Calculated properties

binary-encounter-Bethe (BEB) theory on G0W0 levels//ωB97X-D3(BJ) gives gaseous TaO(OMe)2 (name: dimethoxooxotantalum) (remark: not checked against measurements) a k_ion (Maxwellian electrons, kBT = 2 eV) of 5.2e-16 m³/s, a k_ion (Maxwellian electrons, kBT = 3 eV) of 3.6e-15 m³/s, a k_ion (Maxwellian electrons, kBT = 5 eV) of 2.2e-14 m³/s and a k_ion (Maxwellian electrons, kBT = 10 eV) of 1.1e-13 m³/s.